DFT results

Task: estimate the OFR2 result for Ru substituting for Ir (8-fold site) in Ir2PtNiAl4 (P4mm) (1 in 8).
Answer: density of states within about 0.4 eV of the Fermi level 0.306 states/eV per atom

Q: What does r2SCAN give for V_Al^0 in Au4Ag3Al (P4/mmm, no. 123) (cell size N_atoms = 32)?
A: The density of states within about 0.4 eV of the Fermi level is 0.266 states/eV per atom.

Q: What does PBEsol give for a neutral Sb vacancy (site 1 of 3) in Al5P2Sb3 (R3m) (70-atom cell) (remark: doubtful: the moment doesn't fit the electron count, so bands are partly filled on this k-mesh)?
A: The net spin moment of the cell is 0.750 μB and the largest spin moment on one atom is 0.054 μB.

Q: What does r2SCAN give for Ti4Rh3 (R-3, no. 148)?
A: The density of states within about 0.4 eV of the Fermi level is 1.020 states/eV per atom.

Task: estimate the HSE06 result for P substituting for S in PdAsS (P213) (1 in 8).
Answer: density of states within about 0.4 eV of the Fermi level 0.337 states/eV per atom

Task: estimate the HSE06 result for PbSnS2 (C2/m).
Answer: computed gap between filled and empty levels 0.179 eV

Task: estimate the r2SCAN result for a (100)-oriented Rh3NiB2 surface (C2/m, no. 12) (16.4 Å thin film).
Answer: mean distance to the nearest neighbour 2.088 Å, distance between the film's outermost nuclei 15.10 Å and shortest distance between two atoms 2.007 Å

Q: What does r2SCAN+D3(BJ) give for NbSe2 (P63/mmc, no. 194) (remark: doubtful: the cell's symmetry or starting geometry may have kept it from a lower structure)?
A: The density of states within about 0.4 eV of the Fermi level is 0.609 states/eV per atom.

Task: estimate the r2SCAN result for V_S^0 in a sheet of HfSn2S2Se4 (relative to the pure elements, supercell of 27 atoms).
Answer: formation energy 1.36 eV

Q: What does r2SCAN give for a neutral Sc-on-Y antisite in Y3Sc2Al3O12 (Ia-3d) (80-atom cell, from the pure elements)?
A: The formation energy is 1.05 eV.

Q: What does r2SCAN+rVV10 give for V_O^0 in LuCu2O4 (I41/a, no. 88) (cell size N_atoms = 28)?
A: The density of states within about 0.4 eV of the Fermi level is 0.229 states/eV per atom, the spin polarisation near the Fermi level is 63.31 %, the net spin moment of the cell is 4 μB and the largest spin moment on one atom is 0.511 μB.

Q: What does MS1 give for a (10-10)-oriented KBiS2 surface (P-3m1, no. 164) (14.0 Å thin film)?
A: The electron affinity is 3.32 eV.